Calculated properties

Within transition-state theory on optB88-vdW//r2SCAN+rVV10, tetrakis(ethylmethylamido)hafnium adsorbed on α-cristobalite SiO2(101) slab terminated with NH2 at 4.9 groups/nm² (A = 1.63 nm² per cell) (remark: not checked against measurements; the slab has a lower form; the surface is metastable, as it has a lower form) is found to have a base-10 logarithm of the rate constant for desorption of the intact molecule in s⁻¹ at 150 °C of 9.2, a base-10 logarithm of the rate constant for desorption of the intact molecule in s⁻¹ at 250 °C of 11.5 and a base-10 logarithm of the rate constant for desorption of the intact molecule in s⁻¹ at 350 °C of 13.1.
Within r2SCAN+rVV10, the reaction NiCp2 → C10H9Ni* + H* (by C-H scission; NiCp2 = bis(cyclopentadienyl)nickel) at a full inhibitor layer of (dimethylamino)trimethylsilane (bound by SiMe3(NMe2) → SiC5H14N* + ½ H2; 1.9 per nm²), less one molecule per cell, on clean (0001) facet of Ru (A = 1.57 nm² per cell) (remark: not checked against measurements) is found to have a reaction energy from the separated reactants to the adsorbed products of -3.95 eV.
Within transition-state theory on r2SCAN+rVV10, the reaction [C6H6N]* + InMe3 → Me* + [C6H6N]InMe2* (InMe3 = trimethylindium) at a full inhibitor layer of aniline (bound by aniline → C6H6N* + ½ H2; 4.5 per nm²), less one molecule per cell, on bare TiN(100) (1.78 nm² cell, gas at 10 Pa) (remark: not checked against measurements; with estimated vibrations) is found to have an Arrhenius activation energy Ea with the adsorbed state as initial state, T = 250 °C of 1.17 eV, a log10 A (s⁻¹), reaction from the adsorbed state, 250 °C of 13.2, a log10 of the first-order rate constant for reaction of the adsorbed species, in s⁻¹, at 250 °C of 1.8, a decadic logarithm of the reverse reaction rate constant, k in s⁻¹, at 250 °C of 5.9 and a log10 of the site-normalized forward reaction rate in s⁻¹ at 250 °C, treating the reaction as irreversible of -2.7.
Within r2SCAN+rVV10, the reaction C8H18O3P* → C8H18O2P* + O* at a full inhibitor layer of octylphosphonic acid (bound by OctPO3H2 → PC8H18O3* + ½ H2; 5.4 per nm²) on clean (110) facet of W (A = 1.48 nm² per cell) (remark: an unconfirmed saddle; the saddle covers only part of the step) is found to have a P–O separation at the saddle point for the bond that breaks of 1.61 angstrom and a lower bound on the imaginary frequency of the transition state of 162 cm^-1.
Within r2SCAN+rVV10, the reaction [C4H9S]* + Si(OH)(OtBu)3 → OH* + [C4H9S]Si(OtBu)3 (Si(OH)(OtBu)3 = tris(tert-butoxy)(hydroxy)silane) at a full inhibitor layer of butanethiol (bound by BuSH → C4H9S* + ½ H2; 6.1 per nm²), less one molecule per cell, on clean (111) facet of Cu (A = 1.48 nm² per cell) (remark: not checked against measurements; a surface atom is drawn up, over an unknown barrier; an inhibitor lifts off the surface, over an unknown barrier; from a constrained structure, not a true saddle) is found to have a transition-state level, with the zero of energy at the separated reactants of 3.51 eV and a reaction barrier from the adsorbed state of 4.14 eV.
Within transition-state theory on r2SCAN+rVV10, (cyclopentadienyl)tris(dimethylamido)zirconium adsorbed on a full inhibitor layer of aniline (bound by aniline + OH* → C6H6N* + H2O; 4.2 per nm²) on OH-terminated amorphous HfO2 (6.7 OH nm⁻²) (1.19 nm² periodic slab, gas held at 10 Pa) (remark: not checked against measurements; one patch of a glass that a learned potential made; with estimated vibrations) is found to have a log10 of the fractional coverage of physisorbed or chemisorbed intact molecules in equilibrium with the gas at 250 °C, not counting reactions of -8.8.
The reaction MoO2Cl2 → MoO2Cl2* (between the inhibitors) at a full inhibitor layer of hexanethiol (bound by HexSH → C6H13S* + ½ H2; 5.9 per nm²) on clean (110) facet of Mo (1.54 nm² periodic slab, gas held at 10 Pa) was studied in transition-state theory on r2SCAN+rVV10 (remark: not checked against measurements; from a constrained structure, not a true saddle; other bonds change too; the inhibitors move aside, over an unknown barrier; the top may be a constrained point on the way into the layer; with estimated vibrations), where its decadic logarithm of the reverse reaction rate constant, k in s⁻¹, at 400 °C equals -16.8.